Simulation summary

r²SCAN gives Ca2MgCu3As4 (space group P-4m2, No. 115) an average volume of calcium atoms by Bader partitioning of 14.2 Å^3, an average volume of magnesium atoms by Bader partitioning of 6.1 Å^3, an average volume of copper atoms by Bader partitioning of 15.2 Å^3 and an average volume of arsenic atoms by Bader partitioning of 26.6 Å^3. r²SCAN gives Li2Ga (space group Cmcm) an average volume of lithium atoms by Bader partitioning of 3.8 Å^3 and an average volume of gallium atoms by Bader partitioning of 38.1 Å^3. r²SCAN+U predicts that Ca2FeTaO6 (space group P21/c) has an average volume of calcium atoms by Bader partitioning of 11.4 Å^3, an average volume of iron atoms by Bader partitioning of 7.5 Å^3, an average volume of tantalum atoms by Bader partitioning of 8.8 Å^3 and an average volume of oxygen atoms by Bader partitioning of 13.0 Å^3. r²SCAN predicts that LiMgVO4 (space group Cmcm, No. 63) has an average volume of lithium atoms by Bader partitioning of 3.2 Å^3, an average volume of magnesium atoms by Bader partitioning of 4.8 Å^3, an average volume of vanadium atoms by Bader partitioning of 7.4 Å^3 and an average volume of oxygen atoms by Bader partitioning of 14.9 Å^3.